formula & case & method & Bader charge of the Mg atom [e] & total Bader charge of the ligands [e] & outward displacement of the Mg atom [Å] & length of the Mg atom's shortest bond to the surface [Å] & number of the Mg atom's remaining bonds to the surface \\
\hline
(10-14) surface of MgCl2 & top Mg atom (originally bonded to 5 Cl) carrying 1 SCH3 (the surface has 1 Cl fewer), 1.56 nm² supercell & r2SCAN+rVV10 & 1.73 & -0.83 & 0.00 & 2.38 & 4 \\